Computed values

* Ti₂BN (Cmcm), sheared by +1.5% between the [100] and [010] axes: r2SCAN wavenumber of the lowest-lying optical phonon at the Brillouin zone centre (negative if imaginary) 181.3 1/cm
* indium aluminum antimonide (In₅Al₂Sb₇) (R3m): PET-OMat-S (machine-learned potential) wavenumber of the lowest-lying optical phonon at the Brillouin zone centre (negative if imaginary) 18.71 1/cm, lattice thermal conductivity (κ_xx + κ_yy + κ_zz)/3 at 300 K 8.093 W/m·K, κ_L (⊥ c, 300 K) 8.896 W/m·K, c-axis component of the lattice thermal conductivity tensor at 300 K 6.486 W/m·K, isotropic average of the lattice thermal conductivity tensor at 300 K in the absence of isotopic disorder 8.141 W/m·K
* VLuYAsO₈ (I-4m2): PBEsol wavenumber of the lowest-lying optical phonon at the Brillouin zone centre (negative if imaginary) 84.23 1/cm, mean clamped-ion dielectric constant 4.018, zero-frequency electronic refractive index (directional average) 2.005, birefringence Δn (n_e − n_o) 0.184
* YSc2InN4 (P4/mmm), +1% biaxial strain in the (001) plane: MACE-MPA-0 (machine-learned potential) wavenumber of the lowest-lying optical phonon at the Brillouin zone centre (negative if imaginary) -48.30 1/cm
* CoNiZn₂ intermetallic (P4/mmm): PET-OMat-S (machine-learned potential) wavenumber of the lowest-lying optical phonon at the Brillouin zone centre (negative if imaginary) 151.5 1/cm
* AuAg₃ intermetallic (I4/mmm), biaxially strained by -1% in the (001) plane: HSE06 wavenumber of the lowest-lying optical phonon at the Brillouin zone centre (negative if imaginary) 87.35 1/cm
* AgCuBi2Se4 (I-4), at 4 GPa: PBEsol wavenumber of the lowest-lying optical phonon at the Brillouin zone centre (negative if imaginary) -42.99 1/cm
* indium gallium aluminum nitride (InGaAlN₃) (Pmm2): PBEsol wavenumber of the lowest-lying optical phonon at the Brillouin zone centre (negative if imaginary) 81.99 1/cm
* AlIn₃As₂Sb₂ (P3m1): r2SCAN wavenumber of the lowest-lying optical phonon at the Brillouin zone centre (negative if imaginary) 28.75 1/cm
* TaIrCoNi intermetallic (I-4m2), constrained to the TaIrPtNi lattice: PBEsol wavenumber of the lowest-lying optical phonon at the Brillouin zone centre (negative if imaginary) 122.1 1/cm
* Ca2Ta2O7 (Fd-3m): GAM wavenumber of the lowest-lying optical phonon at the Brillouin zone centre (negative if imaginary) -88.27 1/cm, mean clamped-ion dielectric constant 4.843, zero-frequency electronic refractive index (directional average) 2.201, birefringence Δn (n_e − n_o) 0.000
* β-ZrSi (Cmcm), +2.4% uniaxial strain along [010], other dimensions held: PBEsol wavenumber of the lowest-lying optical phonon at the Brillouin zone centre (negative if imaginary) 155.2 1/cm
* Al₂WMo intermetallic (P4mm): HSE06 wavenumber of the lowest-lying optical phonon at the Brillouin zone centre (negative if imaginary) 180.2 1/cm
* magnesium scandium germanide (MgScGe₂) (P4/mmm): HSE06 wavenumber of the lowest-lying optical phonon at the Brillouin zone centre (negative if imaginary) 119.8 1/cm
* InAl₃Bi₄ intermetallic (Cm): GAM wavenumber of the lowest-lying optical phonon at the Brillouin zone centre (negative if imaginary) 28.44 1/cm
* NiSn2 (Fm-3m): HSE06 wavenumber of the lowest-lying optical phonon at the Brillouin zone centre (negative if imaginary) 147.4 1/cm
* AlGa₅P₂As₄ (R3), uniaxial [1-100] strain of +3.6%, laterally clamped: r2SCAN wavenumber of the lowest-lying optical phonon at the Brillouin zone centre (negative if imaginary) 68.89 1/cm
* AlNaNH (P6₃mc): HSE06 wavenumber of the lowest-lying optical phonon at the Brillouin zone centre (negative if imaginary) 104.0 1/cm
* TiZr₂Ru intermetallic (I4/mmm): PET-MAD-S 1.6 (machine-learned potential) wavenumber of the lowest-lying optical phonon at the Brillouin zone centre (negative if imaginary) 117.4 1/cm
* Li3AgBr4 (I-42m): PBEsol wavenumber of the lowest-lying optical phonon at the Brillouin zone centre (negative if imaginary) 39.70 1/cm, mean clamped-ion dielectric constant 3.224, zero-frequency electronic refractive index (directional average) 1.796, birefringence Δn (n_e − n_o) -0.005
* rhombohedral Bi (R-3m): r2SCAN wavenumber of the lowest-lying optical phonon at the Brillouin zone centre (negative if imaginary) 87.94 1/cm
* niobium arsenide (NbAs) (I4₁md), biaxially strained by -1.2% in the (100) plane: PET-MAD-S 1.6 (machine-learned potential) wavenumber of the lowest-lying optical phonon at the Brillouin zone centre (negative if imaginary) 148.9 1/cm
* cesium lithium aluminum chloride (Cs₂LiAlCl₆) (Fm-3m), biaxially strained by +1.5% in the (111) plane: vdW-DF-cx wavenumber of the lowest-lying optical phonon at the Brillouin zone centre (negative if imaginary) 61.09 1/cm
* lutetium titanium oxide (Lu₂Ti₂O₇) (C2/m), uniaxial strain ∥ [001]: -3%: PBEsol wavenumber of the lowest-lying optical phonon at the Brillouin zone centre (negative if imaginary) 100.4 1/cm